Computed values

acid hydrolysis of the Si–O bond in SiF3-OAl(OH)2(H2O) (aluminum silicate cluster model) with H3O⁺ in aqueous solution (3 additional explicit water molecules, 1 M etchant, associative mechanism) was studied in ωB97M-V/SMD//B3LYP-D4 (remark: this method missed its lab check; includes the metal's uptake of water; the metal may hold too few waters; forms with a further bridge, which can be much lower, were left out), where its free energy of the product complex with respect to the isolated reactants at 25 °C equals -1.1 kJ/mol.
the wet-etch step in which HF in water breaks the Ti-O bond of the TiO2 cluster model Ti(OH)3-OTi(OH)3 (etchant at 1 mol/L, no additional explicit waters, path with prior binding of the new group to the metal) was studied in LC-ωPBE-D3(BJ)/SMD//B3LYP-D4 (remark: this method missed its lab check; includes the metal's uptake of water; the metal may hold too few waters; forms with a further bridge, which can be much lower, were left out), where its free energy of the product complex with respect to the isolated reactants at 25 °C equals -16.0 kJ/mol.
the aqueous cleavage of the Si-Si bond of Si(OH)3-Si(SiH3)(GeH3)2 (a cluster model of SiGe) by F⁻ (3 further explicit waters, etchant at 1 mol/L, associative path) was studied in r2SCAN-D4/SMD//B3LYP-D4 (remark: this method missed its lab check), where its free energy of the product complex with respect to the isolated reactants at 25 °C equals -70.4 kJ/mol.
the wet-etch step in which H3PO4 in water breaks the W-O bond of the WO3 cluster model WO2(OH)-OWO2OH (1 explicit waters added, 1 mol/L etchant, incoming group attaches to the metal first) was studied in PBE0-D3(BJ)/SMD//B3LYP-D4 (remark: this method missed its lab check; includes the metal's uptake of water; the metal may hold too few waters; forms with a further bridge, which can be much lower, were left out), where its free energy of the product complex with respect to the isolated reactants at 25 °C equals -7.1 kJ/mol.
Within PBE0-D3(BJ)/SMD//B3LYP-D4, Sn–O bond cleavage in the tin silicate cluster model Sn(OH)3–OSi(OH)3 by aqueous H2O2 with the reagent's O–O bond left intact (3 additional explicit waters, etchant concentration 1 mol/L, via initial coordination of the entering group to the metal) (remark: this method missed its lab check; includes the metal's uptake of water; the metal may hold too few waters; forms with a further bridge, which can be much lower, were left out) is found to have a free energy of the product complex with respect to the isolated reactants at 25 °C of -14.0 kJ/mol.
Within ωB97M-V/C-PCM//B3LYP-D4, the aqueous cleavage of the Si-N bond of SiCl(OH)2-NHSiH3 (a cluster model of nitride with leftover Cl) by water (helped by NH3) (3 additional explicit water molecules, 1 M etchant, associative mechanism) (remark: this method missed its lab check) is found to have a free energy of the product complex with respect to the isolated reactants at 25 °C of -17.2 kJ/mol.
Within ωB97M-V/SMD//B3LYP-D4, the breaking of the Mo-O bond in a cluster model of MoO3, MoO2(OH)-OMoO2OH, on reaction with HF2⁻ in the aqueous phase (3 additional explicit waters, etchant concentration 1 mol/L, via initial coordination of the entering group to the metal) (remark: this method missed its lab check; includes the metal's uptake of water; the metal may hold too few waters; forms with a further bridge, which can be much lower, were left out) is found to have a free energy of the product complex with respect to the isolated reactants at 25 °C of -40.8 kJ/mol.
Within LC-ωPBE-D3(BJ)/SMD//B3LYP-D4, Si–N bond cleavage in water of the SiON model cluster Si(OSiH3)3–NHSiH3 by F⁻ accompanied by NH4⁺ (extra explicit H2O: 3, etchant: 1 mol/L, preassociated, mechanism: associative) (remark: this method missed its lab check) is found to have a free energy of the product complex with respect to the isolated reactants at 25 °C of 7.6 kJ/mol.
Within r2SCAN-D4/SMD//B3LYP-D4, the wet-etch step in which H3PO4 in water breaks the Ti-O bond of the TiO2 cluster model Ti(OH)3-OTi(OH)3 (etchant at 1 mol/L, no additional explicit waters, path with prior binding of the new group to the metal) (remark: this method missed its lab check; includes the metal's uptake of water; the metal may hold too few waters; forms with a further bridge, which can be much lower, were left out) is found to have a free energy of the product complex with respect to the isolated reactants at 25 °C of -10.3 kJ/mol.
the aqueous-phase scission of the Si-O linkage by H2F3⁻ in the Si(CH3)(OH)2-OSiH3 cluster representing an organosilicate low-κ dielectric (3 additional explicit water molecules, 1 M etchant, associative mechanism) was studied in r2SCAN-D4/SMD//B3LYP-D4 (remark: this method missed its lab check), where its free energy of the product complex with respect to the isolated reactants at 25 °C equals -2.1 kJ/mol.
Within ωB97M-V/SMD//B3LYP-D4, the aqueous cleavage of the Si-Si bond of SiH(OSiH3)2-SiH3 (a cluster model of silicon's native oxide) by F⁻ with NH4⁺ (extra explicit H2O: 3, etchant: 1 mol/L, preassociated, mechanism: associative) (remark: this method missed its lab check) is found to have a free energy of the product complex with respect to the isolated reactants at 25 °C of -95.3 kJ/mol.
Within PBE0-D3(BJ)/SMD//B3LYP-D4, oxidation in aqueous solution of the Si-Si bond in Si(OH)2-Si on an edge of a ten-silicon-atom cage capped with H, mimicking a (100) face, by H2O2 together with F⁻ ions (3 additional explicit water molecules, 1 M preassociated etchant, stepwise oxidation) (remark: this method missed its lab check) is found to have a free energy of the product complex with respect to the isolated reactants at 25 °C of -491.1 kJ/mol.
the wet-etch step in which HBr in water breaks the Ga-Sb bond of the GaSb cluster model Ga(OH)2(H2O)-SbH2 (pathway with the new ligand coordinating to the metal first, 3 additional explicit waters, preformed etchant complex at 1 mol/L) was studied in r2SCAN-D4/SMD//B3LYP-D4 (remark: this method missed its lab check; includes the metal's uptake of water; the metal may hold too few waters), where its free energy of the product complex with respect to the isolated reactants at 25 °C equals -22.8 kJ/mol.
the aqueous cleavage of the Si-Ge bond of SiH2(GeH3)-GeH3 (a cluster model of SiGe) by OH⁻ (1 further explicit water, etchant at 1 mol/L, associative path) was studied in ωB97M-V/C-PCM//B3LYP-D4 (remark: this method missed its lab check; with so few waters the separated reactants lie too high, so the etchant seems too reactive), where its free energy of the product complex with respect to the isolated reactants at 25 °C equals -80.5 kJ/mol.
Within ωB97M-V/C-PCM//B3LYP-D4, the aqueous cleavage of the Sn-O bond of Sn(CH3)(OH)2-OSn(OH)2CH3 (a cluster model of a tin-oxo resist) by H2O2 (keeping its O-O bond) (3 additional explicit waters, etchant concentration 1 mol/L, via initial coordination of the entering group to the metal) (remark: this method missed its lab check; includes the metal's uptake of water; the metal may hold too few waters; forms with a further bridge, which can be much lower, were left out) is found to have a free energy of the product complex with respect to the isolated reactants at 25 °C of -9.1 kJ/mol.
Zr–N bond cleavage in Zr(OH)3-NHZr(OH)3 (a cluster model of an oxidized zirconium nitride surface) by HF2⁻ in aqueous solution (3 additional explicit waters, etchant concentration 1 mol/L, via initial coordination of the entering group to the metal) was studied in ωB97M-V/C-PCM//B3LYP-D4 (remark: this method missed its lab check; includes the metal's uptake of water; the metal may hold too few waters; forms with a further bridge, which can be much lower, were left out), where its free energy of the product complex with respect to the isolated reactants at 25 °C equals -347.1 kJ/mol.
Within ωB97M-V/C-PCM//B3LYP-D4, the breaking of the Ti-O bond in a cluster model of TiO2, Ti(OH)3-OTi(OH)3, on reaction with HF2⁻ in the aqueous phase (3 additional explicit waters, etchant concentration 1 mol/L, via initial coordination of the entering group to the metal) (remark: this method missed its lab check; includes the metal's uptake of water; the metal may hold too few waters; forms with a further bridge, which can be much lower, were left out) is found to have a free energy of the product complex with respect to the isolated reactants at 25 °C of -32.4 kJ/mol.
Within PBE0-D3(BJ)/SMD//B3LYP-D4, Si–C bond cleavage of Si(OH)2F–CH2SiH3, a SiC/SiCO cluster model, by two HF in aqueous solution (extra explicit H2O: 3, etchant: 1 mol/L, preassociated, mechanism: associative) (remark: this method missed its lab check) is found to have a free energy of the product complex with respect to the isolated reactants at 25 °C of -67.4 kJ/mol.
Within r2SCAN-D4/SMD//B3LYP-D4, hydrolysis of the Si–O bond in the SiO2 cluster model Si(OH)2F-OSiH3 by H2O in aqueous solution (pure water, 2 explicit water molecules added, via the associative pathway) (remark: this method missed its lab check) is found to have a free energy of the product complex with respect to the isolated reactants at 25 °C of 16.1 kJ/mol.
the SiF3-Si(SiH3)2GeH3/OH⁻ etch reaction (SiGe cluster model, Si-Si bond breaking, aqueous) (3 additional explicit water molecules, 1 M etchant, associative mechanism) was studied in ωB97M-V/SMD//B3LYP-D4 (remark: this method missed its lab check), where its free energy of the product complex with respect to the isolated reactants at 25 °C equals -165.1 kJ/mol.
the aqueous cleavage of the Si-N bond of SiCl(OH)2-NHSiH3 (a cluster model of nitride with leftover Cl) by H2F3⁻ (3 additional explicit water molecules, 1 M etchant, associative mechanism) was studied in PBE0-D3(BJ)/SMD//B3LYP-D4 (remark: this method missed its lab check), where its free energy of the product complex with respect to the isolated reactants at 25 °C equals -38.5 kJ/mol.
the HF-mediated splitting of the Ti–O bond in the Ti(OSiH3)2(OH)-OSiH3 cluster model of titanium silicate in aqueous media (3 additional explicit waters, etchant concentration 1 mol/L, via initial coordination of the entering group to the metal) was studied in LC-ωPBE-D3(BJ)/SMD//B3LYP-D4 (remark: this method missed its lab check; includes the metal's uptake of water; the metal may hold too few waters; forms with a further bridge, which can be much lower, were left out), where its free energy of the product complex with respect to the isolated reactants at 25 °C equals -2.9 kJ/mol.
Within r2SCAN-D4/SMD//B3LYP-D4, the aqueous cleavage of the Ti-N bond of Ti(OH)3-NHTi(OH)3 (a cluster model of the oxidised surface of a nitride of Ti) by oxalic acid (3 additional explicit waters, etchant concentration 1 mol/L, via initial coordination of the entering group to the metal) (remark: this method missed its lab check; includes the metal's uptake of water; the metal may hold too few waters; forms with a further bridge, which can be much lower, were left out) is found to have a free energy of the product complex with respect to the isolated reactants at 25 °C of -165.9 kJ/mol.